First-principles data

hydroxylated m-HfO<sub>2</sub>(-111) with 2.3 terminal and 2.3 bridging OH groups per nm², band of the skeletal bend at C bonded to two C and N (mixed with the skeletal bend at CH bonded to two C; skeletal bend at Hf bonded to N and six O; the 3rd highest in wavenumber of 4 such; one mode per cell) at the reacting site after the step OH* + aniline → NHPh* + H2O, cell area 1.3 nm²
functional: rev-vdW-DF2
remark: not checked against measurements; the product may have lower forms
infrared intensity (per cell, field normal to the surface): 0.6 km/mol

α-Al<sub>2</sub>O<sub>3</sub>(0001) (hydroxylated, bridging OH: 15.3 nm⁻²), band of the Mo-O stretch of O bonded to Al and Mo (mixed with the bend of OH bonded to Mo; one mode per cell) at the reacting site after the step O-MoF5* + H2O → O-MoF4(OH)* + HF (earlier: MoF6 binds at O-H and loses F as HF), cell area 1.4 nm²
functional: r2SCAN+rVV10
remark: not checked against measurements; the product may have lower forms
infrared intensity (per cell, field normal to the surface): 150 km/mol

amorphous SiO<sub>2</sub> surface model (OH coverage = 4.1 nm⁻²), band of the C-C stretch of CH3 bonded to C (mixed with the wag of CH2 bonded to C and Si; one mode per cell) at the reacting site after the step O-H* + Si(nPr)Cl3 → O-Si(nPr)Cl2* + HCl, cell area 1.5 nm²
functional: r2SCAN+rVV10
remark: not checked against measurements; one small patch, and a learned potential made the glass; the product may have lower forms
infrared intensity (per cell, field normal to the surface): 0.0 km/mol

Si(100)-(2×1), with one OH and one H on each dimer, and every OH on the same side of the row, band of the symmetric C-H stretch of CH3 bonded to Si (3 modes per cell) at the reacting site after the step O-H* + SiMe3(NMe2) → O-SiMe3* + HNMe2, 1.2 nm² cell
functional: r2SCAN+rVV10
remark: not checked against measurements; this method's intensities are noisy on Si and Ge, and weak ones by twofold or more; the product may have lower forms
infrared intensity (per cell, field normal to the surface): 3.8 km/mol

clean AlN(10-10), band of the N-H stretch of weakly hydrogen-bonded NH2 bonded to Al and N (one mode per cell) at the reacting site after the step N2H4(g) → N2H3* + H* (at two bonded surface atoms (bare Al and bare N)), cell area 1.2 nm²
functional: PBEsol
remark: not checked against measurements; the product may have lower forms; rough, from few k-points
infrared intensity (per cell, summed over both in-plane directions): 390 km/mol

β-Si3N4(0001) with 6.0 NH2 and 6.0 NH per nm², band of the N-H stretch of hydrogen-bonded NH2 bonded to two Si (the lower in wavenumber of 2 such; one mode per cell) at the reacting site before the step N-MoCl4* + NH3 → N-MoCl3(NH2)* + HCl (earlier: MoCl5 binds at N-H and loses Cl as HCl; one surface proton had also moved), 1.5 nm² cell
functional: rev-vdW-DF2
remark: not checked against measurements
infrared intensity (per cell, field normal to the surface): 13 km/mol

Ge(001)-2×1 without spectator adsorbates, band of the bend of GeH bonded to three Ge (2 modes per cell) at the reacting site before the step I* + H* → HI(g) (at facing atoms of two dimer rows (Ge-I and Ge-H)), cell area 2.6 nm²
functional: PBEsol
remark: not checked against measurements
infrared intensity (per cell, field normal to the surface): 0.0 km/mol

Ru(0001) with no preadsorbed species, band of the rock of CH2 bonded to C and S (mixed with the rock of CH3 bonded to C; one mode per cell) at the reacting site after the step EtSH → SEt* + H* (EtSH dissociates at a bond to H), cell area 1.0 nm²
functional: rev-vdW-DF2
remark: not checked against measurements; the product may have lower forms
infrared intensity (per cell, field normal to the surface): 0.0 km/mol

TiN(111), with a full layer of NH in the places of the next N, band of the N-H stretch of NH bonded to three Ti (12 modes per cell), cell area 0.9 nm²
functional: rev-vdW-DF2
remark: not checked against measurements; an idealized termination
infrared intensity (per cell, field normal to the surface): 0.5 km/mol